DFT results

According to HSE06 on r²SCAN geometries, an O atom (neighbours Zn at 1.95 Å (which has 4 O), In at 2.08 Å (5 O), In at 2.08 Å (5 O); 3.44 Å from the defect) at an O vacancy with one H 3.2 Å away (charge 0; as H on metal; the missing O was bonded to 3 In and 1 Ga; the metals nearest to the vacant site are In at 1.9 Å, Zn at 2.1 Å, In at 2.3 Å, Ga at 3.0 Å and Ga at 3.5 Å) in a-InGaZnO4 (low density, 5.53 g/cc) (remark: a learned potential made the glass; this form is never the stable one in HSE06) has a s-orbital spin population in the atom's PAW sphere of 0.006 electrons and a p contribution to the atom's net spin in its projector augmented-wave (PAW) sphere of 0.051 electrons.